Simulation summary

crystal & symmetry & functional & magnetic moment [μB per atom] \\
\hline
Mg3Rh intermetallic & C2/m & r²SCAN & 0.0 \\
MgNi2F6 (magnesium nickel fluoride) & P42/mnm & r2SCAN+rVV10 & 0.0 \\
ScHfIr8 intermetallic & Amm2 & r²SCAN & 0.0 \\
Mg2NbNi2As3 (magnesium niobium nickel arsenide) & Imm2 & r²SCAN & 0.0 \\
CsSiF5 & Cmc21 & PBE & 0.0 \\
KNaSr2Bi2 intermetallic & I-42d & PBE & 0.0 \\
SiBr3F & Pnma & r2SCAN+D4 & 0.0 \\
ThCCl & C2/m & HSE06+D3 & 0.0 \\